La6Ir3Pt (space group R3) by r2SCAN (remark: the magnetic order is undecided) → largest atomic moment 0.03 μB, magnetisation 0.02 T, size of the spin polarisation at Fermi level 3 %
SrGeO3 (space group P21/c) by r²SCAN+rVV10 → net moment 0.0 μB per atom